Meep, on r2SCAN+rVV10 with the gap of HSE06 predicts that ordered In0.8Ga0.2N (I-4, #82) has a wire-grid extinction ratio at 193 nm of 35.9 dB and a wire-grid transmittance at 193 nm of 25 %.